Crystal, Symmetry, System, Method, Remark, me* [m_e]
Al7P3As2Sb2, "R3m, #160", -, LDA, -, 0.34
KYSn2O6, "Fm-3m, #225", -, PBEsol, -, 0.22
InGaSeTe, -, "sheet, -1.2% biaxial strain in its plane", AM05, -, 0.16
Ge4SSe2Te, "Pm, #6", -, rSCAN, doubtful, 0.25